KAgSc2V4O14 in P2 by DFT-HSE06 → magnetic moment per atom 0.00 Bohr magnetons per atom
GdAg8CuHg14Ga8S32 in P-4 by DFT-r2SCAN → shear modulus 16 GPa, Young's modulus 45 GPa
Cs3Cu3Sb2O8 in R-3m, (11-23) surface plane by DFT-r2SCAN (remark: perhaps lowered by a distortion) → surface energy per unit area 0.49 J/m2
BaHf(BO3)2 in R-3 by r2SCAN+rVV10 → density ρ 5.61 g cm⁻³, formation energy with respect to competing phases -20 meV atom⁻¹, cohesion energy 7.09 eV per atom
CsTh6Al7Ge2Si9 in P-6m2 by BEEF-vdW → density ρ 6.23 g cm⁻³, formation energy with respect to competing phases 14 meV atom⁻¹, DOS at E_F 0.55 per eV per atom
Cs11Sb3O13 in P1, temperature: 1200 by PET-MAD corrected by r2SCAN, by heating in classical dynamics → onset temperature of the first change in average crystal symmetry in MD heating runs using a DFT-corrected machine-learning potential 150 K
Sc3Bi2N2 in R-3m by r2SCAN+D4 → magnetic moment per atom 0.00 Bohr magnetons per atom
Ba3Si2O7 in C2/c by DFT-r2SCAN → magnetic moment per atom 0.00 Bohr magnetons per atom
Zr4Sb2O in I4/mmm by DFT-r2SCAN → density ρ 7.33 g cm⁻³, formation energy with respect to competing phases 211 meV atom⁻¹, cohesion energy 5.59 eV per atom, DOS at E_F 0.70 per eV per atom
In2Zr6P3S6 in R-3 by DFT-r2SCAN → enthalpy of formation -1.49 eV per atom
SrCeGd11Cu3O24 in P-1, (011) surface plane by DFT-r2SCAN (remark: may be polar) → surface energy per unit area 1.00 J/m2
V2Mo2O11 in Pmmn by DFT-r2SCAN → magnetic moment per atom 0.00 Bohr magnetons per atom